DFT results

crystal & case & functional & remark & bond dissociation energy D_0 [eV] \\
\hline
gas-phase dissociation SiMe2(vinyl) → SiMe2 + C2H3 & - & CCSD(T)//ωB97X-D3(BJ) & not checked against measurements & 3.08 \\
the gas-phase dissociation Hf(SiH3)4 → Hf(SiH3)3 + SiH3 & - & r2SCAN-D4//ωB97X-D3(BJ) & not checked against measurements & 2.48 \\
reaction MoH2Cl2(g) → MoH2Cl(g) + Cl(g) & - & PBE0-D3(BJ)//ωB97X-D3(BJ) & not checked against measurements & 3.96 \\
gas-phase dissociation SnMe2(SiH3) → SnMe2 + SiH3 & - & ωB97M-V//ωB97X-D3(BJ) & not checked against measurements & 1.65 \\
gas-phase dissociation NsBu2 → CH3CH2CHNCH(CH3)CH2CH3 + CH3 & parent molecule: di-sec-butylaminyl radical & ωB97M-V//ωB97X-D3(BJ) & not checked against measurements & 0.83 \\
gas-phase dissociation Co(CO)2(NO)(NCMe) → Co(CO)(NO)(NCMe) + CO & NCMe: acetonitrile & PBE0-D3(BJ)//ωB97X-D3(BJ) & not checked against measurements & 1.27 \\
gas-phase dissociation ZnEt(OiPr) → Zn(OiPr) + C2H5 & - & PBE0-D3(BJ)//ωB97X-D3(BJ) & not checked against measurements & 2.82 \\
gas-phase dissociation ZnMe(NEtMe) → Zn(NEtMe) + CH3 & - & PBE0-D3(BJ)//ωB97X-D3(BJ) & not checked against measurements & 3.17 \\
gas-phase dissociation SiHMeCl → SiHCl + CH3 & - & B2GP-PLYP-D3(BJ)//ωB97X-D3(BJ) & not checked against measurements & 2.47 \\
gas-phase dissociation tmeda → (CH3)2NCHCH2N(CH3)2 + H & parent molecule: tetramethylethylenediamine & B2GP-PLYP-D3(BJ)//ωB97X-D3(BJ) & not checked against measurements & 3.69 \\
gas-phase dissociation Mo(CO)4(SMe2) → Mo(CO)4 + Me2S & - & r2SCAN-D4//ωB97X-D3(BJ) & not checked against measurements & 1.45 \\
bond scission in a free N(OH) molecule yielding N and OH & - & PBE0-D3(BJ)//ωB97X-D3(BJ) & not checked against measurements & 3.26 \\
reaction GaH2(OH)(g) → GaH(OH)(g) + H(g) & - & ωB97M-V//ωB97X-D3(BJ) & not checked against measurements & 3.33 \\
reaction BCl2I(g) → BClI(g) + Cl(g) & - & CCSD(T)//ωB97X-D3(BJ) & not checked against measurements & 4.95 \\
the gas-phase dissociation InCpMe → InMe + Cp & - & B2GP-PLYP-D3(BJ)//ωB97X-D3(BJ) & not checked against measurements & 1.25 \\
gas-phase dissociation ZnMe2(PH3) → ZnMe(PH3) + CH3 & - & ωB97M-V//ωB97X-D3(BJ) & not checked against measurements & 3.20 \\
CoI(CO)2 + CO dissociation channel of the isolated CoI(CO)3 molecule & - & PBE0-D3(BJ)//ωB97X-D3(BJ) & not checked against measurements; a ground state's spin is unsure & 1.03 \\
reaction GeH(NH2)3(g) → Ge(NH2)3(g) + H(g) & - & B2GP-PLYP-D3(BJ)//ωB97X-D3(BJ) & not checked against measurements & 3.38 \\
the gas-phase dissociation PH2(CF3) → PH2 + CF3 & - & B2GP-PLYP-D3(BJ)//ωB97X-D3(BJ) & not checked against measurements & 2.97 \\
gas-phase dissociation GeH(vinyl) → GeH + C2H3 & - & PBE0-D3(BJ)//ωB97X-D3(BJ) & not checked against measurements & 3.10 \\
reaction IrF3(NH2)(g) → IrF2(NH2)(g) + F(g) & - & r2SCAN-D4//ωB97X-D3(BJ) & not checked against measurements & 4.06 \\
Rh(CO)2 + CO dissociation channel of the isolated Rh(CO)3 molecule & - & PBE0-D3(BJ)//ωB97X-D3(BJ) & not checked against measurements & 1.46 \\
reaction SnBr3(g) → SnBr2(g) + Br(g) & - & PBE0-D3(BJ)//ωB97X-D3(BJ) & not checked against measurements & 1.54 \\
reaction W(O)H(g) → WO(g) + H(g) & - & PBE0-D3(BJ)//ωB97X-D3(BJ) & not checked against measurements; a ground state's spin is unsure & 2.86 \\